## grain boundary diffusion of Ga along the Σ5 (210)[001] symmetric tilt grain boundary in fcc Al
DFT (r2SCAN) results
remark: this method missed its lab check
migration barrier of the pair of substitutional Ga and a vacancy on Al sites (along [001]): 0.47 eV
migration barrier of the pair of substitutional Ga and a vacancy on Al sites (along [1-20]): 0.53 eV
migration barrier of the Ga interstitial or interstitialcy (along [001]): 0.50 eV